Calculated properties

With GGA-PBEsol, we obtain for CaLa2Zn in P4mm a mean density of states in a window of roughly ±0.2 eV centred on EF of 1.155 states/eV per atom, a Fermi velocity averaged over the Fermi surface of 2.912 10⁵ m/s, a Voigt–Reuss–Hill shear modulus of 20.38 GPa, a modulus of elasticity (Hill average) of 49.47 GPa, an elastic tensor component C11 of 59.43 GPa and an elastic tensor component C12 of 12.17 GPa. With HSE06, we obtain for MnFeZn4 in P4/mmm (under uniaxial strain of -0.8% in the [100] direction) a mean density of states in a window of roughly ±0.2 eV centred on EF of 0.262 states/eV per atom, a spin polarization P close to the Fermi level of -22.22 % and a maximum spin magnetic moment on a single atom of 4.213 Bohr magnetons. Calculations on VWN in P31m with r2SCAN+rVV10 yield a mean density of states in a window of roughly ±0.2 eV centred on EF of 0.679 states/eV per atom. With HSEsol+SOC, we obtain for NbO in Pm-3m (under biaxial strain of +3% in the (110) plane) a mean density of states in a window of roughly ±0.2 eV centred on EF of 0.254 states/eV per atom, a strain energy of 35.46 meV/atom and a mean in-plane stress σ∥ (positive = tensile) of 14.90 GPa. Calculations on Rh2CdHg3 in Cmmm (+1.5% uniaxial strain along [010]) with SOGGA11 yield a mean density of states in a window of roughly ±0.2 eV centred on EF of 0.408 states/eV per atom, a strain energy of 0.591 meV/atom and a uniaxial stress (tension positive) of 1.053 GPa. With GGA-PBEsol, we obtain for LaY2Cd in P4/mmm a mean density of states in a window of roughly ±0.2 eV centred on EF of 1.378 states/eV per atom, a Fermi velocity averaged over the Fermi surface of 2.511 10⁵ m/s, a Voigt–Reuss–Hill shear modulus of 21.12 GPa, a modulus of elasticity (Hill average) of 53.70 GPa, an elastic tensor component C11 of 70.13 GPa and an elastic tensor component C12 of 20.16 GPa. With r²SCAN, we obtain for In2B2AsP3 in P3m1 a mean density of states in a window of roughly ±0.2 eV centred on EF of 0.284 states/eV per atom. Calculations on TiO in P-62m ((10-10) in-plane biaxial strain of -2.4%, no out-of-plane cell relaxation) with MGGAC yield a mean density of states in a window of roughly ±0.2 eV centred on EF of 0.082 states/eV per atom. Calculations on Nb6NiPt in Pm-3 with WC yield a mean density of states in a window of roughly ±0.2 eV centred on EF of 1.170 states/eV per atom. Calculations on CaPt3P in I4mm with HSE06 yield a mean density of states in a window of roughly ±0.2 eV centred on EF of 0.505 states/eV per atom. Calculations on Ta2Ti2Ru in I4/mmm with r2SCAN-L yield a mean density of states in a window of roughly ±0.2 eV centred on EF of 1.269 states/eV per atom. With HSE06, we obtain for TiIrRhIn in I-4m2 (under biaxial strain of +1% in the (001) plane) a mean density of states in a window of roughly ±0.2 eV centred on EF of 0.230 states/eV per atom, a Fermi velocity averaged over the Fermi surface of 7.616 10⁵ m/s, a strain energy of 3.022 meV/atom and a mean in-plane stress σ∥ (positive = tensile) of 3.003 GPa. With r2SCAN+D3(BJ), we obtain for Zr3S4Te2 in P3m1 (under biaxial strain of -1% in the (0001) plane) a mean density of states in a window of roughly ±0.2 eV centred on EF of 0.228 states/eV per atom, a strain energy of 2.126 meV/atom and a mean in-plane stress σ∥ (positive = tensile) of -1.415 GPa. With HSE06, we obtain for Y3Zr in Pmm2 a mean density of states in a window of roughly ±0.2 eV centred on EF of 1.293 states/eV per atom and a Fermi velocity averaged over the Fermi surface of 2.819 10⁵ m/s. Calculations on CoAl7 in Fm-3m (on the lattice of CoPd7) with PBEsol+SOC yield a mean density of states in a window of roughly ±0.2 eV centred on EF of 0.514 states/eV per atom and a maximum spin magnetic moment on a single atom of 0.002 Bohr magnetons. Calculations on TiMoCo6 in P4/mmm with HISS yield a mean density of states in a window of roughly ±0.2 eV centred on EF of 0.310 states/eV per atom.